DFT results

| Crystal | Symmetry | System | Functional | Remark | Result |
|---|---|---|---|---|---|
| bare C54 TiSi2(001) surface | - | reaction MoCl5 → MoCl4* + Cl* at a full inhibitor layer of acetylacetone (enol) (bound by Hacac → C5H7O2* + H*; 2.6 per nm²), 1.57 nm² of surface per supercell | r²SCAN+rVV10 | not checked against measurements; other bonds change too; the inhibitors move aside, over an unknown barrier; the slab has a lower form | reaction energy (from the separated reactants to the adsorbed products) -2.37 eV |
| amorphous In-Ga-Zn oxide (In:Ga:Zn = 3:1:2) | - | random atom, defect-free | r²SCAN ΔSCF | not checked against measurements; a learned potential made the glass | core-level In 3d binding-energy shift (relative to its element's mean in the defect-free film, mean over 14 sites) -0.01 eV; core-level In 3d binding-energy shift (relative to its element's mean in the defect-free film, lowest of 14 sites) -0.34 eV; core-level In 3d binding-energy shift (relative to its element's mean in the defect-free film, highest of 14 sites) 0.29 eV; scatter (1σ) of the core-level In 3d binding-energy shift (over 14 sites) 0.21 eV; core-level In 3d binding-energy shift (relative to its element's mean in the defect-free film, mean over the 10 sites where it's bonded to 5 O) 0.03 eV; core-level In 3d binding-energy shift (relative to its element's mean in the defect-free film, mean over the 4 sites where it's bonded to 6 O) -0.12 eV |
| rutile SnO2 | P42/mnm | interstitial H, charge +1, Cs symmetry, local vibrational mode: the 3rd highest of 3, a bend or wag of H across its bond to O | HSE06 at r²SCAN's lattice | - | harmonic wavenumber 881 cm-1 |
| Si(CH2SiH3)(OH)2–NHSiH3 + H2O (aqueous Si–N cleavage, SiCN cluster model) | - | extra explicit H2O: 3, medium: pure water, path: associative, not the lowest found | r²SCAN-D4/SMD//B3LYP-D4 | this method missed its lab check; ωB97M-V's Si-N barriers are far below those from measured etch rates | Gibbs energy barrier at 25 °C (largest rise from the reactants or any minimum reached first) 83.0 kJ/mol |
| O vacancy near the Al2O3/4H-SiC(0001) interface | - | 0.5 Å into the amorphous Al2O3 from interface 2, the C face, (000-1), of 4H-SiC against Al2O3, at a site bonded to 1 Al + 1 C, Fermi level at the VBM of 4H-SiC, against O2 molecules | HISS | one site in one model; not converged with the cell's size; not checked against measurements | formation energy (charge -2) 6.77 eV |
| formation of cyclo[C(C)CHCHCHCHCH]* and H* from cyclo[C(CH)CHCHCHCHCH]* on the Mo(110) facet | - | - | rev-vdW-DF2 | - | C-H distance in the transition state (breaking bond) 1.65 Å; magnitude of the transition state's imaginary frequency (rigid slab) 999 cm-1; net Bader charge on the adsorbate in the transition state -1.82 e; zero-point correction to the forward barrier -0.12 eV |
| amorphous-phase InGaZnO4 | - | O atom (bonded to 1 In and 3 Zn; 3.72 Å from the defect) at interstitial H (charge -1; as a hydroxyl; nearest metals Zn at 2.3 Å, Zn at 2.5 Å, Ga at 2.6 Å, Zn at 2.6 Å and Ga at 2.7 Å) | r2SCAN meta-GGA | not checked against measurements; a learned potential made the glass; metals trap two of the electrons, and in HSE06 such forms are almost never as stable as charge +1; without the cell's charged background, about 0.2 eV higher per unit of positive charge; with the core hole its sign may differ | initial-state O 1s binding-energy shift (relative to its element's mean in the defect-free film) -0.04 eV; initial-state O 1s binding-energy shift (relative to the same atom without the defect) -0.24 eV |
| Ru(0001)-(2×2) with 0.25 ML of O in hcp sites | - | N atom (bonded to 2 N, and to 2 Ru of the surface) of intact adsorbed benzotriazole, adsorbate coverage of 0.99 per nm² | RPBE ΔSCF on r²SCAN+rVV10 geometries | not checked against measurements | core-level N 1s binding-energy shift (relative to N bonded to 2 N in gaseous benzotriazole, after adding the adsorbate-free surface's work function) -0.56 eV |
| gaseous BMe2(NMe2) | - | name: (dimethylamino)dimethylborane | B2GP-PLYP-D3(BJ)//ωB97X-D3(BJ) | not checked against measurements | adiabatic ionization energy 8.37 eV |
| tetragonal (P42/nmc) Hf0.5Zr0.5O2 with Dy on 6.25% of the cation sites and compensating vacancies on 1.56% of the O sites | - | stress-free, one quasi-random Hf15Zr15Dy2O63 cell | r²SCAN+rVV10 | - | effective coordination number of O 3.4; mean bond length of O 2.159 Å |
| CCN on the (211) surface of iridium | - | - | r²SCAN+rVV10//rev-vdW-DF2 | the same calculation in rev-vdW-DF2 missed its lab check | formation energy (against CH4(g), NH3(g) and H2(g)) 3.74 eV |
| F-terminated Si(111) (one F per surface Si atom) | - | etch step (*Si)3SiF + H2O(g) → (*Si)3Si(OH) + HF(g) (H2O replacing F), simulation box with 1.15 nm² in-plane area | r²SCAN+rVV10 | - | zero-point correction to the activation barrier (from the adsorbed state) -0.06 eV; zero-point correction to the transition-state energy (relative to the separated reactants) 0.01 eV; zero-point correction to the adsorption energy before reaction 0.07 eV; zero-point correction to the reaction energy (from the separated reactants to the separated products) -0.03 eV |
| 3C-SiC | F-43m | Sc on C's site, charge +1, Sc relaxed off the site, like an interstitial beside a vacancy, no free-carrier scattering, 1e20 defects/cm³ | r²SCAN + T-matrix and Boltzmann transport | this method missed its lab check on dopants that give free carriers; the defect's scattering is probably a little low; may not be converged in the phonon mesh | lattice thermal conductivity at 300 K (free paths limited by boundaries to 20 nm) 24.0 W/(m K); lattice thermal conductivity at 300 K (free paths limited by boundaries to 100 nm) 45.4 W/(m K); lattice thermal conductivity at 300 K (free paths limited by boundaries to 1000 nm) 77.6 W/(m K) |
| aqueous half-reaction [CrF(H2O)5]²⁺ + e⁻ ⇌ [CrF(H2O)5]⁺ | - | - | LC-ωPBE-D3(BJ)/SMD//B3LYP-D4 with no outer waters and a literature proton hydration energy | the same calculation in ωB97M-V/SMD missed its lab check; the method's mean absolute error on like measurements is 0.44 V | standard reduction potential vs SHE -0.05 V |
| a-InGaZnO (In:Ga:Zn = 2:3:1) | - | O atom (bonded to 2 In and 1 Ga at 1.86 to 2.29 Å), no defects, quench #1 | LAK on r²SCAN geometries | such values missed their lab check; a learned potential made the glass | quadrupole coupling C_Q of ¹⁷O 4.61 MHz |
| rock-salt TiN | Fm-3m | migration of the In_Ti–V_Ti pair, path: the lowest for long-range travel | DFT (PBEsol) | a rival form or path lies close; not checked against measurements | lowest principal value of the saddle's elastic dipole less the ground state's orientation average (positive if it expands the crystal) 4.5 eV; middle principal value of the saddle's elastic dipole less the ground state's orientation average (positive if it expands the crystal) 4.8 eV; highest principal value of the saddle's elastic dipole less the ground state's orientation average (positive if it expands the crystal) 27.1 eV |
| aqueous Y(OH)F(H2O)-OY(OH)2(H2O) + F⁻ reaction (Y–O cleavage, Y2O3 cluster model) | - | 3 additional explicit water molecules, 1 M etchant, pathway in which the metal first binds the incoming group | B3LYP-D4/C-PCM | this method missed its lab check; the metal has fewer neighbors than in many solids, so may react far more easily than its film; the metal may hold too few waters; ωB97M-V's barriers on metals are below measured ones; forms with a further bridge, which can be much lower, were left out | Gibbs energy rise at 25 °C (between the two points that set ωB97M-V's barrier) 38.4 kJ/mol |
| amorphous Al2O3 surface with OH at an areal density of 7.2 nm⁻² | - | F atom (bonded to Al of the surface) of reacted HF (split into F (on Al) and H (on O)), adsorbate coverage of 0.90 per nm² | r²SCAN ΔSCF on r²SCAN+rVV10 geometries | its lab check passed, but had no case like this; one small patch, and a learned potential made the glass; the surface is metastable, as it has a lower form; other products may be lower | core-level F 1s binding energy (from the vacuum level of the adsorbate-free surface, calibrated to one measured line) 689.92 eV |
| a-Si3N4 with 4.3 NH2/nm² and 4.3 NH/nm² | - | HfCl4 adsorbed on a full inhibitor layer of methanesulfonic acid (bound by MeSO3H + NH2* → CH3SO3* + NH3; 3.4 per nm²), 1.16 nm² of surface per supercell | ωB97M-V//r²SCAN+rVV10 | not checked against measurements; one patch of a glass that a learned potential made; the slab has a lower form | molecular adsorption energy (negative if bound) -1.60 eV |
| gas-phase ion-pair formation e⁻ + GeCpMe3 → GeCpMe2⁺ + CH3⁻ + e⁻ | - | - | PBE0-D3(BJ)//ωB97X-D3(BJ) | not checked against measurements | thermochemical threshold energy at 0 K 9.06 eV |
| an O dangling bond (backed by two Hf) near the interface of amorphous HfO2 on monolayer WSe2 | - | 1.2 Å into the amorphous HfO2 from interface 2, total charge 0, reaction: O-H → bare O + H on a nearby anion | HSE06+D3(BJ) + transition-state theory with a kT/h prefactor | one path at one site in one model; may include a change elsewhere in the stack; not checked against measurements | log10 of the zero-point-corrected forward rate per second (at 125 °C) 9.8; log10 of the zero-point-corrected forward rate per second (at 400 °C) 11.3 |
| reaction SiH2N(C(CH3)(NCH3))(CH3)* → Me-amd* + SiH2* on Sc/Si-terminated ScSi(010) (axes c < a < b) | - | Me-amd: N,N'-dimethylacetamidinate | r²SCAN+rVV10//rev-vdW-DF2 | the same calculation in rev-vdW-DF2 missed its lab check; the program warned about an electronic state | activation barrier from the adsorbed reactant 0.05 eV |
| wet-etch step in which aqueous HF2⁻ breaks the Si-O bond of the SiO2 cluster model Si(OH)3-OSi(OH)3 | - | 3 extra explicit H2O, [etchant] = 1 M, associative pathway | LC-ωPBE-D3(BJ)/SMD//B3LYP-D4 | this method missed its lab check | Gibbs energy of the product complex relative to the separated reactants (25 °C) 3.6 kJ/mol |
| cubic GaAs | F-43m | (110) antiphase boundary, after lateral rigid-body translation from the ideal structure, 2% in-plane biaxial tensile strain | r2SCAN meta-GGA | not checked against measurements | fault energy 455 mJ/m² |
| tetragonal Al3Hf | I4/mmm | anti-site disordering, tetragonal D0_22, chemical long-range order 0.00 (ordered: 1, random: 0), frozen lattice, mean over directions | r²SCAN + Kubo-Greenwood on PBEsol geometries | not checked against measurements; a cell changed shape, which a film might not allow | residual resistivity 121 μΩ cm |
| amorphous In-Ga-Zn oxide (In:Ga:Zn = 1:4:1) | - | Ga atom (neighbours O at 1.86, 1.88 and 1.89 Å; nearest metal Zn at 2.90 Å; 4.66 Å from the defect) with the most spin in its sphere at an O vacancy holding one H (charge 0; as H on metal; the missing O was bonded to 1 In and 3 Ga; nearest metals Ga at 1.8 Å, Ga at 2.0 Å, Ga at 2.4 Å, In at 2.5 Å and Ga at 3.3 Å) | r2SCAN meta-GGA | not checked against measurements; a learned potential made the glass; this method's Ga and In couplings were 30 to 70% too small in two measured radicals; the isotropic part lacks core polarization; this form is never the stable one in HSE06 | isotropic ⁶⁹Ga hyperfine coupling 2385 MHz; principal ⁶⁹Ga hyperfine value (smallest in size) 2311 MHz; principal ⁶⁹Ga hyperfine value (middle in size) 2313 MHz; principal ⁶⁹Ga hyperfine value (largest in size) 2531 MHz |
| in-plane diffusion of Cu in the Σ = 7 (321)[-111] symmetric tilt grain boundary of Al (fcc) | - | - | DFT (PBEsol) | the same calculation in r2SCAN missed its lab check | energy of the substitutional Cu above the most stable state of Cu there 0.00 eV; energy of the pair of substitutional Cu and a vacancy on Al sites above the most stable state of Cu there 0.32 eV; energy of the Cu interstitial or interstitialcy above the most stable state of Cu there 0.08 eV |
| gas-phase reaction LuEt3 → LuHEt2 + C2H4 | - | - | r²SCAN-D4//PBE0-D3(BJ) | not checked against measurements; the saddle lies below the separated products | activation enthalpy at 298 K (one step) 71.9 kJ/mol |
| native oxide of Co metal (wurtzite CoO(0001) model, 5.7 bridging OH groups per nm²) | - | reaction MoCl5 → MoCl4* + Cl* at a full inhibitor layer of acetylacetone (enol) (bound by Hacac + OH* → C5H7O2* + H2O; 2.8 per nm²), less one molecule per cell,, 1.40 nm² of surface per supercell | rev-vdW-DF2//r²SCAN+rVV10 | not checked against measurements; a product has no bond to the surface, and might desorb; a surface atom is drawn up, over an unknown barrier; this method nearly closes the oxide's gap | reaction energy (from the separated reactants to the adsorbed products) -3.30 eV |
| tetragonal TaAs | I41md | self-supporting film (orientation (001), thickness 0.59 nm), 4 atomic layers thick, inequivalent surfaces, Ta termination on top, T = 300 K, current ∥ the more conductive in-plane ⟨100⟩ axis | RPBE on rescaled r²SCAN geometries | not checked against measurements | ballistic conductance per width (Fermi level shifted by -0.2 eV) 6.29 G₀/nm; ballistic conductance per width (Fermi level shifted by -0.1 eV) 5.42 G₀/nm; ballistic conductance per width (Fermi level shifted by +0.1 eV) 4.46 G₀/nm; ballistic conductance per width (Fermi level shifted by +0.2 eV) 4.93 G₀/nm |
| aqueous conversion of [Al(C2HO4)(H2O)4]²⁺ (octahedral, singlet, ligand bound by 2 carboxyl O, protonated at carboxyl O) to [Al(C2HO4)(H2O)5]²⁺ (octahedral, singlet, ligand bound by 1 carboxyl O, protonated at carboxyl O) | - | balanced by liquid water; ligand, in any protonation state: oxalate | ωB97M-V/SMD//B3LYP-D4 with 12 explicit outer waters and a learned potential's vibrations | not checked against measurements; unsure by about 10 kJ/mol | standard Gibbs energy change at 25 °C 3.0 kJ/mol |
| BaTiO3 (perovskite) | - | (111) film, +2% epitaxial strain, Cm phase | r²SCAN+rVV10 | not checked against measurements | share of O in the valence band edge 0.99; share of Ti in the conduction band edge 0.86; share of O in the conduction band edge 0.12 |